Simulation summary

* amorphous InGaZnO₄ cooled from the melt at 3 K/ps, In atom (bonded to 6 O at 2.02 to 2.45 Å), sample 7, generated by quenching, no defect introduced: r2SCAN (remark: such values missed their lab check, which had only other elements; a learned potential made the glass) indium-115 quadrupolar coupling C_Q 179 MHz, quadrupole asymmetry parameter η 0.88
* amorphous mixed oxide of indium, gallium and zinc in the atomic proportions 1:2:1, In atom (bonded to 5 O at 2.05 to 2.15 Å), sample 1, generated by quenching, no defect introduced: r2SCAN (remark: such values missed their lab check, which had only other elements; a learned potential made the glass) indium-115 quadrupolar coupling C_Q 75 MHz, quadrupole asymmetry parameter η 0.65
* amorphous mixed oxide of indium, gallium and zinc in the atomic proportions 5:1:6, In atom (bonded to 6 O; 2.66 Å from the defect) at an O vacancy holding one H (charge -1; as H on metal; the missing O was bonded to 2 In and 2 Zn; nearest metals Zn at 1.8 Å, In at 2.0 Å, Zn at 2.3 Å, In at 2.7 Å and In at 3.7 Å): r2SCAN (remark: such values missed their lab check, which had only other elements; a learned potential made the glass; it may ionize in a larger cell; metals trap two of the electrons, and in HSE06 such forms are almost never as stable as charge +1) indium-115 quadrupolar coupling C_Q 226 MHz, quadrupole asymmetry parameter η 0.77
* amorphous In-Ga-Zn oxide (In:Ga:Zn = 2:1:1), In atom (bonded to 6 O at 2.03 to 2.40 Å), defect-free, quenched sample 4: r2SCAN (remark: such values missed their lab check, which had only other elements; a learned potential made the glass) indium-115 quadrupolar coupling C_Q 304 MHz, quadrupole asymmetry parameter η 0.66
* amorphous In-Ga-Zn oxide (In:Ga:Zn = 4:1:1), In atom (bonded to 5 O at 2.07 to 2.37 Å), defect-free, quenched sample 2: LAK on r2SCAN geometries (remark: such values missed their lab check, which had only other elements; a learned potential made the glass) indium-115 quadrupolar coupling C_Q 233 MHz
* amorphous In-Ga-Zn oxide (In:Ga:Zn = 3:1:1), In atom (bonded to 5 O; 2.74 Å from the defect) at interstitial H (charge +1; as a hydroxyl; nearest metals In at 2.5 Å, Ga at 2.6 Å, In at 2.7 Å, In at 2.7 Å and In at 2.8 Å): r2SCAN (remark: such values missed their lab check, which had only other elements; a learned potential made the glass) indium-115 quadrupolar coupling C_Q 178 MHz, quadrupole asymmetry parameter η 0.77
* amorphous mixed oxide of indium, gallium and zinc in the atomic proportions 3:1:2, In atom (bonded to 5 O; 2.65 Å from the defect) at an O vacancy (charge +2; the missing O was bonded to 3 In and 1 Zn; nearest metals Zn at 1.9 Å, In at 1.9 Å, In at 2.6 Å, In at 2.9 Å and In at 3.0 Å): LAK on r2SCAN geometries (remark: such values missed their lab check, which had only other elements; a learned potential made the glass) indium-115 quadrupolar coupling C_Q 368 MHz
* amorphous In2O3, In atom (bonded to 6 O; to 5 O without the defect; 3.91 Å from the defect) at interstitial H (charge -1; as a hydroxyl; nearest metals In at 2.2 Å, In at 2.4 Å, In at 2.5 Å, In at 3.0 Å and In at 3.4 Å): LAK on r2SCAN geometries (remark: such values missed their lab check, which had only other elements; a learned potential made the glass; it may ionize in a larger cell; metals trap two of the electrons, and in HSE06 such forms are almost never as stable as charge +1) indium-115 quadrupolar coupling C_Q 304 MHz
* amorphous indium zinc oxide with an atomic In:Zn ratio of 5:1, In atom (bonded to 6 O; to 5 O without the defect; 3.95 Å from the defect) at an O vacancy holding one H (charge +1; as H on metal; the missing O was bonded to 4 In; nearest metals In at 2.2 Å, In at 2.3 Å, In at 2.5 Å, In at 2.7 Å and Zn at 2.9 Å): LAK on r2SCAN geometries (remark: such values missed their lab check, which had only other elements; a learned potential made the glass) indium-115 quadrupolar coupling C_Q 249 MHz
* amorphous mixed oxide of indium, gallium and zinc in the atomic proportions 2:2:1, In atom (bonded to 6 O at 2.13 to 2.35 Å), sample 1, generated by quenching, no defect introduced: HSE06 on r2SCAN geometries (remark: such values missed their lab check, which had only other elements; a learned potential made the glass) indium-115 quadrupolar coupling C_Q 206 MHz
* amorphous In-Ga-Zn oxide (In:Ga:Zn = 4:2:3), In atom (bonded to 5 O; 3.76 Å from the defect) at interstitial H (charge -1; as H on metal; nearest metals In at 1.8 Å, In at 2.1 Å, Zn at 2.5 Å, Ga at 2.5 Å and Zn at 3.2 Å): LAK on r2SCAN geometries (remark: such values missed their lab check, which had only other elements; a learned potential made the glass; usually not the lowest form at this charge) indium-115 quadrupolar coupling C_Q 152 MHz
* amorphous indium zinc oxide with an atomic In:Zn ratio of 2:1, In atom (bonded to 6 O at 2.09 to 2.39 Å), sample 1, generated by quenching, no defect introduced: LAK on r2SCAN geometries (remark: such values missed their lab check, which had only other elements; a learned potential made the glass) indium-115 quadrupolar coupling C_Q 258 MHz
* amorphous In-Ga oxide (In:Ga = 3:1), In atom (bonded to 5 O and 1 H; to 5 O without the defect; 1.97 Å from the defect) at an O vacancy holding one H (charge +1; as H on metal; the missing O was bonded to 3 In and 1 Ga; nearest metals In at 2.0 Å, In at 2.2 Å, In at 2.3 Å, Ga at 2.9 Å and In at 3.7 Å): r2SCAN (remark: such values missed their lab check, which had only other elements; a learned potential made the glass) indium-115 quadrupolar coupling C_Q 200 MHz, quadrupole asymmetry parameter η 0.74